First-principles data

crystal; space group; system; functional; remark; result
bare cobalt(0001); -; "reaction CoCp2 → C10H9Co* + H* (by C-H scission; CoCp2 = bis(cyclopentadienyl)cobalt) at a full inhibitor layer of aniline (bound by aniline → C6H6N* + ½ H2; 2.0 per nm²), supercell area 1.47 nm², p_gas = 10 Pa"; transition-state theory on rev-vdW-DF2//r2SCAN+rVV10; "not checked against measurements; an unconfirmed saddle; assumes that the H is carried off; its electronic state is in doubt; the inhibitors move aside, over an unknown barrier; with estimated vibrations"; "log10 of the net rate per site in s⁻¹ at 150 °C, for this reaction in the absence of competing ones -1.1; log10 of the net rate per site in s⁻¹ at 250 °C, for this reaction in the absence of competing ones -1.1; log10 of the net rate per site in s⁻¹ at 350 °C, for this reaction in the absence of competing ones -1.1"
one Zn atom on free-standing graphene with a divacancy whose 4 rim atoms are replaced by N and O in turn; -; where it lands, in a periodic sheet of 70 atoms; r2SCAN+rVV10; -; adatom-side work function 3.98 eV
ZnInGaO4; R3m; interstitial Fe; DD-RSH-CAM; "a lower state may be missing; the guest may have taken a host atom's site; this method missed its lab check on levels"; "E_ZPL (hole capture, initial charge +2) 3.41 eV; reorganization energy for hole capture by the q = +2 defect 1.93 eV; E_em (radiative h⁺ capture, initial charge +2) 1.49 eV; PL FWHM (300 K, hole capture, initial charge +2) 0.83 eV"
monoclinic HfO2(-111) hydroxylated to 2.3 bridged and 2.3 terminal OH groups/nm²; -; "C atom (bonded to 3 H and C; one of 3 alike) of intact adsorbed AlEt3, at a coverage of 0.76/nm²"; HSE06 ΔSCF on r2SCAN+rVV10 geometries; "its lab check passed, but had no case like this; a bond of the surface opens"; C 1s XPS peak position on a binding-energy scale zeroed at the adsorbate-free surface's vacuum level and calibrated with one measured line 289.31 eV
TiN(001)–amorphous HfO2–TiN(001) junction with O added at an areal density of 5.2 nm⁻²; -; "Ti atom (bonded to 5 N at 2.04 to 2.14 Å and 1 Cl at 2.42 Å; bonded to the added Cl; in the electrode's outer plane) at Cl on O's site (2.3 Å into the amorphous HfO2 from the electrode's outer plane) in a stack"; PBEsol ΔSCF on r2SCAN geometries; "atoms' shifts narrowly missed their lab check; one small model of the interface; the stack has a lower, rebuilt form"; "Ti 2p BE shift vs. the same atom without the defect -0.35 eV; contribution of initial-state effects to the titanium 2p XPS shift compared with the same atom without the defect 0.13 eV; final-state (screening) contribution to the Ti 2p binding energy shift relative to the same atom in the defect-free structure -0.48 eV"
aqueous reaction H2O + H16GeSi9 (SMILES [SiH2]1[SiH]2[SiH2][SiH]3[SiH2][SiH]1[SiH2][GeH]([SiH2]2)[SiH2]3) → H18GeOSi9 (SMILES [OH][GeH]1[SiH2][SiH]2[SiH2][SiH]([SiH3])[SiH2][SiH]([SiH2]2)[SiH2]1); -; 1 M undissociated species in pure water, implicit solvent only; r2SCAN-D4/SMD//B3LYP-D4; checked against only a few measurements; free energy of reaction ΔG_r (T = 25 °C) 41.3 kJ/mol
amorphous multicomponent oxide with In, Ga and Zn cations in a mole ratio of 10:1:1; -; "O atom (neighbours In at 2.13 Å (which has 5 O), In at 2.16 Å (5 O), In at 2.28 Å (6 O), In at 2.42 Å (5 O); 2.72 Å from the defect) at an O vacancy (charge 0; the missing O was bonded to 4 In; nearest metals In at 1.9 Å, In at 2.1 Å, In at 2.3 Å, In at 2.3 Å and In at 3.4 Å)"; r2SCAN with a full core hole; "such values missed their lab check; a learned potential made the glass"; "E_onset(with defect) − E_onset(without defect) for the same atom's O K-edge absorption -0.35 eV; centre-of-gravity shift of the O K-edge absorption spectrum with respect to the same atom in the defect-free cell 0.10 eV"
amorphous Al2SiO5; -; one triplet O2 molecule, at one cell's bottleneck, in a ring of 3 Al, 3 Si and 6 O atoms, centred 1.58 Å from the nearest atom of the undisturbed glass, closest contact O to O 2.38 Å; r2SCAN on r2SCAN+rVV10 geometries; "not checked against measurements; a learned potential made the glass; bonds of the glass change; the search can miss sites where the gas takes an electron or reacts"; "percolation barrier for permeation through the glass, measured from the free gas 2.06 eV; energy barrier for diffusion along the easiest path through the glass (highest point minus lowest-energy site) 2.12 eV"
Si-I; -; O-N pair (O_i–N_Si), charge -1, C1 symmetry, local vibrational mode: the 2nd highest of 4; RPBE at r2SCAN's lattice; -; harmonic mode frequency ω (64-site supercell, Brillouin zone sampled at one point) 747 1/cm
decomposition of adsorbed Co(CO)(NO) to adsorbed Co(NO) and CO over Co/Si-terminated CoSi(100) with 15.4 preadsorbed silicon atoms per square nanometer; -; slab area 1.17 × 10⁻¹⁴ cm² per cell; harmonic transition-state theory on optB88-vdW//rev-vdW-DF2; "the same calculation in rev-vdW-DF2 missed its lab check on clean surfaces' barriers; the surface itself rearranges; the layer rearranges into a higher form than its reference, and a lower one may exist"; "log10 k_f(200 °C) in s⁻¹ 1.7; log10 k_f(300 °C) in s⁻¹ 4.1; log10 k_f(400 °C) in s⁻¹ 5.8"
OH-terminated amorphous SiO2 (4.1 OH nm⁻²); -; reaction O-H* + MoOCl4 → O-MoCl4(OH)*, 1.45 nm² of surface per supercell; ωB97M-V//r2SCAN+rVV10; "not checked against measurements; one patch of a glass that a learned potential made; the product is barely a minimum; the slab has a lower form"; final-state energy with products adsorbed, relative to reactants at infinite separation 0.25 eV
gas-phase ion-pair formation e⁻ + MoMeCl5 → MoMeCl4⁺ (rearranged) + Cl⁻ + e⁻; -; -; r2SCAN-D4//ωB97X-D3(BJ); not checked against measurements; reaction threshold energy from thermochemistry at 0 K 6.20 eV
TaN; P-6m2; WC-type structure, in compression along [2-1-10], other stresses relaxed; RPBE; -; "compressive load per unit instantaneous area at 0.8% axial shortening 4.39 GPa; compressive load per unit instantaneous area at 2% axial shortening 11.6 GPa; compressive load per unit instantaneous area at 4% axial shortening 25.4 GPa; compressive load per unit instantaneous area at 6% axial shortening 41.4 GPa; compressive load per unit instantaneous area at 8% axial shortening 59.2 GPa; compressive load per unit instantaneous area at 10% axial shortening 79.6 GPa"
Sc-substituted GaN in the layered hexagonal phase, kept flat, with Sc at 16.7% cation-site occupancy; -; in-plane cell vectors of the wurtzite phase's (0001) plane scaled by +1% biaxial strain, one special quasi-random Ga40Sc8N48 cell; r2SCAN+rVV10; not checked against measurements; "unit-cell edge length a 3.267 Å; lattice constant c 4.851 Å"
B2 on the Al-terminated (100) surface of RuAl; -; -; optB88-vdW//rev-vdW-DF2; the same calculation in rev-vdW-DF2 missed its lab check; ΔE_f [BH3(g)/H2(g) reference] 0.23 eV
gas-phase protolysis Ni(acac)2 + N2H4 → Ni(NH2NH)(acac) + Hacac; -; Hacac: acetylacetone (enol), acac: acetylacetonate; ωB97X-D3(BJ); -; "d(H–O) of the new bond in the second product 1.01 Å; Mayer bond order of the second product's new hydrogen–oxygen bond 0.86"
amorphous multicomponent oxide with In, Ga and Zn cations in a mole ratio of 4:2:3; -; "In atom (neighbours O at 2.06, 2.16, 2.18 and 2.29 Å; nearest metal Zn at 3.00 Å; 2.11 Å from the defect) with the most spin in its sphere at an O vacancy (charge +1; the missing O was bonded to 3 In and 1 Zn; nearest metals Zn at 2.0 Å, In at 2.1 Å, In at 2.6 Å, In at 3.1 Å and Zn at 3.6 Å)"; LAK on r2SCAN geometries; "not checked against measurements; a learned potential made the glass; it may ionize in a larger cell; the isotropic part lacks core polarization; this form is never the stable one in HSE06"; "isotropic hyperfine parameter a for In-115 2679 MHz; A_min(¹¹⁵In) (hyperfine principal value of smallest magnitude) 2625 MHz; principal value of A(¹¹⁵In) with the second-largest magnitude 2629 MHz; largest-magnitude principal value of the ¹¹⁵In hyperfine tensor 2784 MHz"
gaseous WCl; -; name: tungsten monochloride; ωB97X-D3(BJ); -; "zero-point vibrational energy (ZPVE) 0.024 eV; harmonic vibrational frequency 387 1/cm"
TaSi2(10-11) surface; P6422, no. 181; outer planes as cut: Si/Si/Si/Si at depths of 0.0/0.6/0.7/1.3 Å; rev-vdW-DF2; not checked against measurements; "E_surf (at mid-range chemical potentials) 2.21 J/m²; E_surf (Si-poor limit) 2.33 J/m²; E_surf (Si-rich limit) 2.09 J/m²"
CCHCHCCHCO* dissociation into CHCCHCHC* and CO* on Rh(211); -; -; RPBE//rev-vdW-DF2; -; E_a from the adsorbed reactant 0.46 eV
the gas-phase dissociation SiF(NMe2) → Si(NMe2) + F; -; -; PBE0-D3(BJ)//ωB97X-D3(BJ); not checked against measurements; bond dissociation energy (BDE) at 0 K 6.11 eV
cleavage of the WCl3–O bond in gas-phase WOCl3; -; -; r2SCAN-D4//ωB97X-D3(BJ); not checked against measurements; bond dissociation energy (BDE) at 0 K 7.24 eV
amorphous Al2O3 with an unpassivated surface; -; ligand transfer O* + CCl4 → O-CCl3* + Cl*, which hands Cl to a top Al atom (originally bonded to 3 O), periodic surface cell, 1.11 nm² in area; RPBE//r2SCAN+rVV10; "not checked against measurements; one patch of a glass that a learned potential made"; "adsorption energy before reaction (negative if bound) 0.32 eV; energy of the product relative to the separated reactants -1.35 eV"
electron-induced loss of a singly charged bromine cation from gas-phase GeFBr3 leaving neutral GeFBr2 and 2 free electrons; -; -; B2GP-PLYP-D3(BJ)//ωB97X-D3(BJ); not checked against measurements; reaction threshold energy from thermochemistry at 0 K 14.84 eV